{"formula": "GeSi₇C₇Sn", "sg": "P3m1", "case": "Si-site Al (Al_Si) (site 4 of 7), 1 in 21", "xc": "PBEsol", "energy of substitution [eV]": -1.10}